{"formula": "Mg2NbN3", "sg": "Cmc21", "xc": "r²SCAN", "V/N [Å³/atom]": 13}